HISS gives interstitial Cu in monoclinic HfO2 (P21/c) (net spin 0 μB at charge +1 and 1 μB at charge 0) (remark: one charge is never the lowest (negative U); from an extrapolated curve; such values missed their lab check) a ΔE<sub>rel</sub> at q = 0, initial geometry q = +1 of 1.11 eV and a Huang–Rhys S of the final charge state 0 after a vertical transition at the geometry of charge state +1 of 32.